Simulation summary

| compound | space group | case | functional | remark | result |
|---|---|---|---|---|---|
| BaNi2Si2 | Cmcm | r2SCAN structure, axes b < a < c | PBEsol + Boltzmann transport with a constant mean free path | not checked against measurements | orbital magnetoresistance with the field perpendicular to the current (three-axis average, field × mean free path = 100 T nm) 1.1 %; orbital magnetoresistance with the field perpendicular to the current (three-axis average, field × mean free path = 1000 T nm) 18 %; longitudinal orbital magnetoresistance Δρ/ρ at Bℓ = 100 T nm, averaged over three axes 0.49 %; longitudinal orbital magnetoresistance Δρ/ρ at Bℓ = 1000 T nm, averaged over three axes 6.9 % |
| ZnInGaO4 (zinc indium gallium oxide) | R3m, No. 160 | Co at the Ga position, ordered model, neutral, 2 unpaired electrons, 1e20 defects/cm³, averaged over directions | HSE06 (partly with r2SCAN force constants) + T-matrix and Boltzmann transport | the same calculation in r2SCAN missed its lab check; leaves out scattering by the defect's spin or reorientation; the real, disordered material conducts heat much less well | lattice thermal conductivity κL at 300 K in the mass-only approximation for defect scattering 25.3 W m⁻¹ K⁻¹; phonon thermal conductivity at 300 K with defect-induced force-constant changes but no mass difference 25.0 W m⁻¹ K⁻¹ |
| intermetallic Ca2MgPt2 | Immm, No. 71 | - | r2SCAN + spin-orbit coupling + Boltzmann transport | the same calculation in r2SCAN missed its lab check | electrical resistivity due to phonon scattering at 295 K, current along a 9.44 micro-ohm cm; ρph along the b axis at 295 K 12.7 micro-ohm cm; phonon-limited electrical resistivity along c at 295 K 14.1 micro-ohm cm; phonon-limited electrical resistivity at 295 K, averaged over directions 11.7 micro-ohm cm |
| fluorinated α-Al2O3(0001) (15.3 bridging F/nm²) after adsorption of 2.9 HF/nm² | - | removal of one surface atom as H2O(g), 1.37 nm² cell | rev-vdW-DF2//r2SCAN+rVV10 | not checked against measurements; a rebuilt layer, which a real surface needn't reach; an upper bound | energy required for removal at the least strongly held site found, any ligands being taken from the surface 1.39 eV |
| amorphous SiO2 with 4.1 OH per nm² | - | reaction [C5H13O2Si]* + Ru(dmbd)(CO)3 → [C5H13O2Si]Ru(dmbd)(CO)2* + CO (Ru(dmbd)(CO)3 = tricarbonyl(2,3-dimethylbutadiene)ruthenium) at a full inhibitor layer of trimethoxy(propyl)silane (bound by Si(nPr)(OMe)3 + H* → SiC5H13O2* + CH4O; 2.8 per nm²), less one molecule per cell,, 1.45 nm² cell | optB88-vdW//r2SCAN+rVV10 | not checked against measurements; an unconfirmed saddle; one patch of a glass that a learned potential made; the slab has a lower form | energy of the transition state with respect to the separated reactants 0.79 eV; activation energy Ea referenced to the adsorbed state 1.97 eV |
| pristine Cu(111) | - | reaction [C4H9S]* + AlMe2(OiPr) → Me* + [C4H9S]AlMe(OiPr) (AlMe2(OiPr) = isopropoxodimethylaluminium) at a full inhibitor layer of butanethiol (bound by BuSH → C4H9S* + ½ H2; 6.1 per nm²), less one molecule per cell,, 1.48 nm² cell, gas at 10 Pa | transition-state theory on r2SCAN+rVV10 | not checked against measurements; an unconfirmed saddle; the separated products may be too high; with estimated vibrations | common logarithm of the net per-site reaction rate in s⁻¹ at 150 °C, competition from other reactions ignored -7.1; common logarithm of the net per-site reaction rate in s⁻¹ at 250 °C, competition from other reactions ignored -4.9; common logarithm of the net per-site reaction rate in s⁻¹ at 350 °C, competition from other reactions ignored -3.4 |
| slab of Pca2_1 HfO2(001) in contact on both sides with the Co face of short-circuited CoSi2(001) electrodes | - | 8 cation planes thick, fluorite-type CoSi2 strained to fit the film, abrupt single-domain model, polarization counted from cubic fluorite | PBEsol in Quantum ESPRESSO on r2SCAN+rVV10 geometries | not checked against measurements; the electrode is strained by up to 5.6% | E⊥ in the film (normal to the film plane, negative if opposing P) 6.6 MV/cm |
| elementary step C2H5* → C2H4* + H* at the N/Ti-terminated (100) surface of TiN | - | - | rev-vdW-DF2 | - | d(C–H) at the transition state for the bond being cleaved 1.85 angstrom; magnitude of the imaginary frequency at the transition state in the rigid-slab approximation 504 cm-1; net Bader charge of the adsorbate at the transition state -0.51 e; E_ZPE(TS) − E_ZPE(IS) -0.14 eV |
| the gas-phase reaction Ir(C5Me5)(chd) + H2 → IrH(chd) + C5Me5H | - | chd: 1,3-cyclohexadiene | ωB97M(2)//PBE0-D3(BJ) | not checked against measurements; the saddle lies below the separated products; oxidative addition wasn't searched | Δ‡H (one step, 298 K, from separated reactants) 160.7 kJ/mol |
| a-In-Zn-O (cation ratio In:Zn = 1:1) | - | H atom (neighbours Zn at 1.88 Å (which has 4 O), In at 1.90 Å (4 O), Zn at 1.93 Å (4 O); nearest O at 2.83 and 2.84 Å) at an O vacancy holding one H (charge +1; as H on metal; the missing O was bonded to 1 In and 3 Zn; nearest metals Zn at 1.9 Å, In at 1.9 Å, Zn at 2.1 Å, Zn at 2.6 Å and Zn at 3.3 Å) | HSE06 on r2SCAN geometries | such values missed their lab check, which had only other elements; a learned potential made the glass | ²H NMR quadrupolar coupling parameter C_Q -0.037 MHz; asymmetry parameter η of the electric field gradient tensor 0.79 |
| gaseous Si(CF3)4 | - | - | PBE0-D3(BJ) | - | magnitude of the dipole moment 0.00 D; energy of the highest occupied molecular orbital -10.52 eV; calculated HOMO–LUMO gap 9.66 eV; zero-point vibrational energy 152.0 kJ/mol; S° at T = 298 K 549 J/(mol K); calculated harmonic wavenumber of the strongest IR absorption band 1209 cm-1 |
| gaseous InF2 | - | - | PBE0-D3(BJ) | - | R(In-F), central atom-ligand 1.957 angstrom; IAO atomic charge at the In centre 1.17 e; atoms-in-molecules (AIM) charge of the central In atom 1.41 e |
| gas-phase reaction GeMe(NH2)3 → GeMe(NH2)2 + NH2 | - | - | PBE0-D3(BJ) | not checked against measurements | ΔH_diss(298 K) of the bond 353.7 kJ/mol; ΔrS(298 K, 1 bar) 177 J/(mol K) |
| bixbyite In2O3 | Ia-3, No. 206 | O self-interstitial neighboring a H interstitial defect, charge -1, C3 symmetry, local vibrational mode: the 4th highest of 5, mostly of atoms other than the defect's H and O | DFT (r2SCAN) | - | fraction of the mode's kinetic energy on one O atom 2.42 Å from the defect O atom 0.30; mode localization by kinetic energy fraction on the more strongly participating of 2 O neighbors 2.43 Å from the defect's O 0.27; mode KE fraction on an O neighbour at 2.43 Å from the defect O (lower value of 2 such neighbours) 0.26 |
| gas-phase dissociative ionization e⁻ + HfCp2Cl → HfCp2 + Cl⁺ + 2 e⁻ | - | - | PBE0-D3(BJ)//ωB97X-D3(BJ) | not checked against measurements; a ground state's spin is unsure | thermochemical threshold Eth(0 K) 18.34 eV |
| W in place of one Ir atom 4.4 Å below the Al/Ir-terminated IrAl(110) surface | - | - | rev-vdW-DF2 | this method missed its lab check on pure metals | substitution energy of W for Ir relative to bulk W and bulk Ir 2.96 eV |